PBEsol gives NbTaCN (P3̄m1, No. 164) (remark: without LO-TO splitting) a highest zone-center phonon frequency of 648 cm⁻¹. MS2 gives LiYSTe (P3m1) a volume of 26.4 Å³ per atom.